clean W(110), Mg atom (bonded to 2 C, and to 4 W of the surface) of intact adsorbed MgCp2, at a coverage of 0.88/nm²
functional: PBEsol ΔSCF on r²SCAN+rVV10 geometries
remark: not checked against measurements; partly dissociated, with a bond stretched by over 18%
core-level Mg 2p3/2 binding-energy shift (relative to Mg bonded to 10 C in gaseous MgCp2, after adding the adsorbate-free surface's work function): -1.89 eV